Computed values

Within r2SCAN on r2SCAN+rVV10 geometries, a free-standing TiO2(110) thin film (rutile, P42/mnm, 6 cation layers) (Ba-doped on Ti sites in a 2×1 cell, 1 Ba and 1 O vacancy per 38 Å² cell, bare, dopants in the outermost cation layer) (remark: not checked against measurements) is found to have a solution energy (taking up rock-salt BaO and giving off rutile TiO2) of -0.470 eV per Ba and a change in vacuum-level offset upon doping (face nearer the dopants minus far face) of -1.28 eV.
Within r2SCAN on r2SCAN+rVV10 geometries, free-standing rs-MgO(100) (bulk space group Fm-3m, thickness of 7 cation layers) (dopants in the second cation layer: 1 Ba for Mg in a bare 3×3 cell of 79 Å²) (remark: not checked against measurements) is found to have a solution energy (taking up rock-salt BaO and giving off rock-salt MgO) of 5.235 eV per Ba and a change in vacuum-level offset upon doping (face nearer the dopants minus far face) of -0.18 eV.